Computed values

the reaction SiH3CH3* → SiH2CH3* + H* on Ru/Si-terminated CsCl-type RuSi(110) precovered with 14.4 Si per nm², 0.97 nm² cell by optB88-vdW//rev-vdW-DF2 (remark: the same calculation in rev-vdW-DF2 missed its lab check on clean surfaces' barriers; the surface itself rearranges) -> reverse reaction barrier with respect to separately adsorbed products 1.34 eV
reaction CH3OH* → CH3* + OH* on Ru(10-15) precovered with 1.8 PhEt per nm², 1.69 nm² cell, PhEt: ethylbenzene by RPBE//rev-vdW-DF2 (remark: only an estimate, as no saddle converged) -> reverse reaction barrier with respect to separately adsorbed products 2.56 eV, transition-state energy relative to the gas-phase reactant 1.50 eV